bond-breaking step CH$_{3}$OH* → CH$_{2}$OH* + hydrogen adatom on iridium (111) with a preadsorbed CH$_{2}$CHCH$_{2}$ density of 2.9 nm⁻², slab cell with a surface area of 1.03 nm²
functional: RPBE//rev-vdW-DF2
remark: the reactant is unbound in this method, so this means little
forward activation barrier from the adsorbed reactant: 1.28 eV

the reaction (CH3)2NNH2* → CH3N(CH2)NH2* + H* on Ru(0001) precovered with 2.9 tmm per nm², 1.02 nm² cell, tmm: trimethylenemethane
functional: RPBE//rev-vdW-DF2
remark: the barrier may be too high, as the path starts above the reactants' lowest state; the reactant is unbound in this method, so this means little
forward activation barrier from the adsorbed reactant: 1.45 eV